Simulation summary

Task: estimate the DFT (r2SCAN) result for the (21-1) surface plane of α-Sr2Cu(BO3)2 (terminated by O (out of BO2), with O (out of BO), B (out of BO), BO (out of BO2) and Sr2O2 beneath).
Answer: surface energy 0.78 J/m2

Q: What does DFT (r2SCAN) give for the (111) surface plane of RuAl6 [Cmcm] (Al-terminated, with Al and 2 Al beneath)?
A: The surface energy is 1.17 J/m2.

Task: estimate the DFT (r2SCAN) result for the (112) surface plane of Co5Ni2 [C2/m] (Co5Ni2-terminated, with Co5Ni2 beneath).
Answer: surface energy 2.28 J/m2

Q: What does DFT (r2SCAN) give for the (10-2) surface plane of CsLa(SO4)2 [P2_1/c] (O-terminated, with O, O and SO beneath)?
A: The surface energy is 0.30 J/m2.

Q: What does r2SCAN+rVV10 give for the (001) surface of beta-V2O5 [P21/m] (ending in half a plane of O over O)?
A: The surface energy is 0.20 J/m2.

Q: What does DFT (r2SCAN) give for the (010) surface of ZnB4O7 [Cmcm] (ending in O over 2 B (out of B2O4), Zn, 4 O (out of B2O4) and 2 O)?
A: The surface energy is 0.90 J/m2.

Q: What does DFT (r2SCAN) give for the (101) surface plane of chalcopyrite-type ZnSiP2 (terminated by half a plane of P, with Zn beneath)?
A: The surface energy is 1.13 J/m2.

Q: What does DFT (r2SCAN) give for the (100) surface plane of maricite-type AgMgVO4 (O-terminated, with V, Ag and 3 O beneath)?
A: The surface energy is 1.05 J/m2.